Calculated properties

At the DFT (PBEsol) level, Mo1 P4 (C2/c) shows an E_form of -0.42 eV atom⁻¹.
According to r2SCAN+rVV10, Ca2PrPd3 (Cmmm) has an E_form of -0.69 eV atom⁻¹.